formula, space group, method, formation enthalpy [eV atom⁻¹]
LaSc2CrTe6, "Cmc21, No. 36", DFT-HSE06, -1.29
MgGaF3, "P4mm, No. 99", DFT-r2SCAN, -2.90